Computed values

Compound & Space group & Functional & Result \\
\hline
MoNi6Al & P4/mmm & r2SCAN meta-GGA & mean Bader charge on molybdenum atoms 0.78 e; mean Bader charge on nickel atoms -0.46 e; mean Bader charge on aluminum atoms 1.97 e \\
K2Ba3I8 & C2/m & r2SCAN+rVV10 & EFG tensor eigenvalue V_zz for K -0.52 ×10²¹ V/m²; potassium electric field gradient (EFG) asymmetry parameter 0.92; K quadrupolar coupling magnitude 0.765 MHz; max. NQR freq. (K) 0.433 MHz \\